crystal & symmetry & theory & remark & density of states within about 0.4 eV of the Fermi level [states/eV per atom] & spin polarisation near the Fermi level [%] & largest spin moment on one atom [μB] \\
\hline
VFe6Co5 & Cmmm & WC & doubtful & 0.771 & -43.99 & 2.790 \\